{"compound": "WMo3SSe7", "space_group": "P3m1", "method": "rVV10", "formation energy per atom [eV/atom]": -0.60}
{"compound": "InAgGe2O6", "space_group": "R3, no. 146", "method": "r2SCAN", "formation energy per atom [eV/atom]": -1.39}
{"compound": "CdPb3Se3Te", "space_group": "R3m, no. 160", "method": "MACE-MPA-0 (machine-learned potential)", "formation energy per atom [eV/atom]": -0.50}
{"compound": "Lu3H3I2ClBr3", "space_group": "Cm, no. 8", "method": "r2SCAN+D3(BJ)", "formation energy per atom [eV/atom]": -1.73}
{"compound": "Hg3BeS4", "space_group": "I-42m, no. 121", "method": "r2SCAN", "formation energy per atom [eV/atom]": -0.46}
{"compound": "Sn2Pd3Mg2", "space_group": "R3m, no. 160", "method": "PBEsol", "formation energy per atom [eV/atom]": -0.66}
{"compound": "Ga2InAgBa", "space_group": "Imm2, no. 44", "method": "MACE-MPA-0 (machine-learned potential)", "formation energy per atom [eV/atom]": -0.37}
{"compound": "La6TeS12", "space_group": "R-3, no. 148", "method": "PET-OMat-S (machine-learned potential)", "formation energy per atom [eV/atom]": -1.67}